compound, system, functional, calculated band gap [eV]
rhombohedral BiAlO3(11-20), t_film = 10.7 Å, DFT-PBEsol, 2.20